Calculated properties

1. clean Rh(100) surface after uptake of 27.9 F atoms/nm², cell area 1.15 nm²: r²SCAN+rVV10 (remark: a rebuilt layer, which a real surface needn't reach; from a provisional projection; its electronic state is in doubt; r2SCAN+rVV10's magnetism here may be an artefact) avg. ICOHP(Rh–Rh) of intact backbonds before modification (lifted surface Rh bound to 6 added F) -1.44 eV, avg. ICOHP, intact back bonds to Rh (modified surface, lifted surface Rh bonded to 6 added F) -0.09 eV